DFT results

Task: estimate the MS-PBEl result for silicon replacing carbon (Si_C) in AlZr3C2 MAX phase (1-in-16 replacement).
Answer: D(E) averaged from about 0.4 eV below to about 0.4 eV above EF 0.286 states/eV per atom